Simulation summary

With DFT-LDA, we obtain for La₂PdPtIn₂Ga₄ in No. 21 (remark: doubtful: it includes the strain energy of another functional's geometry) a formation energy of -0.68 eV per atom.
With rVV10, we obtain for TiPt₃S₈ in No. 164 a formation energy of -0.70 eV per atom.
Calculations on Nb3S5Se in P3m1 with HSE06+D3(BJ) yield a formation energy of -1.21 eV per atom.
With DFT (r2SCAN), we obtain for VSi2I6 in C2/m (remark: doubtful: it includes the strain energy of another functional's geometry) a formation energy of -0.46 eV per atom.
With SCAN+rVV10, we obtain for LaPd₂Ga in No. 166 a formation energy of -0.90 eV per atom.
With hybrid DFT (HSE06), we obtain for Ta₂NbPd₆Al₃ in No. 65 a formation energy of -0.71 eV per atom.
With DFT-LDA, we obtain for Rb3P in P63/mmc a formation energy of -0.24 eV per atom.
Calculations on Hf₂NbV₅S₁₂ in No. 1 with DFT (r2SCAN) yield a formation energy of -1.15 eV per atom.
Calculations on Cu₄Co₄Pt₂MnNi in No. 139 with hybrid DFT (HSE06) yield a formation energy of -0.17 eV per atom.
Calculations on ZrPt2Se3Te3 in P3m1 with DFT-LDA (remark: doubtful: it includes the strain energy of another functional's geometry) yield a formation energy of -0.54 eV per atom.
With vdW-DF-C09, we obtain for MgZrCu₄ in No. 216 (remark: doubtful: it includes the strain energy of another functional's geometry) a formation energy of -0.16 eV per atom.
Calculations on ordered In₀.₂₅Ga₀.₇₅Sb in No. 25 with hybrid DFT (HSE06) yield a formation energy of -0.23 eV per atom.
With DFT (r2SCAN), we obtain for Sc₂SnGeO₇ in No. 8 a formation energy of -2.69 eV per atom.
With PET-OMAD-S (machine-learned potential), we obtain for Bi₄AsPSe₃S in No. 8 a formation energy of -0.22 eV per atom.
Calculations on Ca₃AsFBr₂ in No. 123 with DFT (r2SCAN) yield a formation energy of -2.31 eV per atom.
Calculations on ZnScAlSe₃Te in No. 1 with DFT-LDA yield a formation energy of -0.85 eV per atom.